First-principles data

According to DD-PBE0 on HSE06 geometries, the complex formed by the vacancy and H in an interstitial position in C (carbon) [Fd-3m] (charge -2, spin 1/2, about Cs symmetry, nucleus: C with 4 C at 1.54 to 1.56 Å, 2.45 Å from the atom with the most spin, mean of 2 alike) has a ¹³C isotropic hyperfine parameter a_iso of 25.0 MHz, a b(¹³C) (where A∥ = a + 2b) of 3.13 MHz and a Voronoi atomic spin population ρ of 0.025 electrons.

According to r2SCAN on HSE06 geometries, O on C's site next to a vacancy of C in 4H-SiC [P63mc] (4H polytype, charge -1, spin 1/2, on the hexagonal site of C and the quasi-cubic site of C, about Cs symmetry, nucleus: C with 4 Si at 1.88 to 1.97 Å, 4.01 Å from the atom with the most spin, mean of 2 alike) (remark: in a test radical the isotropic part was over 25% off the all-electron value) has a ¹³C isotropic hyperfine parameter a_iso of 40.7 MHz and a b(¹³C) (where A∥ = a + 2b) of 2.62 MHz.

According to DD-PBE0 on HSE06 geometries, C on O's site next to N on O's site in α-Al2O3 [R-3c] (charge +2, spin 1/2, about C1 symmetry, nucleus: C with 1 N at 1.41 Å, 1 O at 1.49 Å and 3 Al at 2.14 to 2.26 Å, part of the defect and with the most spin) has a ¹³C isotropic hyperfine parameter a_iso of 95.7 MHz, a b(¹³C) (where A∥ = a + 2b) of 61.8 MHz and a Voronoi atomic spin population ρ of 0.554 electrons.

At the DD-PBE0 on HSE06 geometries level, the complex formed by a C-for-Si substitution and Cu in an interstitial position in α-quartz silica [P3221] (charge +2, spin 1/2, about C1 symmetry, nucleus: C with 3 O at 1.27 to 1.30 Å, part of the defect, 3.39 Å from the atom with the most spin) shows a ¹³C isotropic hyperfine parameter a_iso of -0.03 MHz, a b(¹³C) (where A∥ = a + 2b) of 0.49 MHz and a Voronoi atomic spin population ρ of 0.000 electrons.

At the PBEsol on HSE06 geometries level, a C-for-O substitution in β-gallium oxide [C2/m] (charge +3, spin 1/2, on the O site with 3 Ga at a mean 1.91 Å, about C1 symmetry, nucleus: C with 2 O at 1.37 to 1.40 Å and 1 Ga at 2.01 Å, part of the defect and with the most spin) (remark: this charge is never the stable one) shows a ¹³C isotropic hyperfine parameter a_iso of 84.6 MHz, a b(¹³C) (where A∥ = a + 2b) of 60.6 MHz and a Voronoi atomic spin population ρ of 0.572 electrons.